Calculated properties

Within HSE06, O-site Br in monoclinic HfO2 (P2_1/c) (O site surrounded by 3 Hf atoms averaging 2.08 Å away, m_tot(q = 0) = 1 μB, m_tot(q = -1) = 0 μB) (remark: such barriers missed their lab check, and real ones can be far lower) is found to have a classical electron capture barrier at charge 0 from the configuration coordinate diagram of 0.06 eV and a ΔEb for e⁻ capture (Marcus), initial charge state 0 of 0.06 eV.
Ga-site Sc neighboring a Ga vacancy defect in wurtzite GaN (P6_3mc) (total magnetic moment 2 μB for q = +1 and 3 μB for q = 0) was studied in DD-r2SCAN (remark: may be a broken-symmetry spin state; the spin is unsure; the pair isn't bound at some charges; such barriers missed their lab check, and real ones can be far lower), where its ΔEb for hole capture, q = 0 (classical, from potential energy curves along the configuration coordinate) equals 0.05 eV and its non-radiative hole-capture barrier by Marcus theory, starting from charge state 0 equals 0.07 eV.
Within HISS, an interstitial H atom in alpha-quartz SiO2 (total magnetic moment 1 μB for q = 0 and 0 μB for q = -1) (remark: one charge is never the lowest (negative U); one vibration describes it poorly; from an extrapolated curve; such barriers missed their lab check, and real ones can be far lower) is found to have a ΔEb for hole capture, q = -1 (classical, from potential energy curves along the configuration coordinate) of 1.98 eV.
Ga-site Cu in monoclinic Ga2O3 (Ga site surrounded by 6 O atoms averaging 2.00 Å away, m_tot(q = +1) = 3 μB, m_tot(q = 0) = 2 μB) was studied in HISS (remark: from an extrapolated curve; such barriers missed their lab check, and real ones can be far lower), where its classical electron capture barrier at charge +1 from the configuration coordinate diagram equals 1.92 eV.
A single vacancy in diamond cubic Si (Fd-3m) (total magnetic moment 0 μB for q = 0 and 1 μB for q = -1) was studied in r²SCAN (remark: the spin is unsure; the carrier changes its orbital on the way; from an extrapolated curve; such barriers missed their lab check, and real ones can be far lower), where its classical electron capture barrier at charge 0 from the configuration coordinate diagram equals 0.01 eV.
As on N's site in β-Si3N4 (P63/m) (on the N site with 3 Si neighbours at a mean 1.74 Å, net spin 0 μB at charge -2 and 1 μB at charge -3) was studied in HISS (remark: it has rearranged away from the named sites; one charge is never the lowest (negative U); such barriers missed their lab check, and real ones can be far lower), where its classical electron capture barrier at charge -2 from the configuration coordinate diagram equals 0.11 eV and its ΔEb for e⁻ capture (Marcus), initial charge state -2 equals 0.09 eV.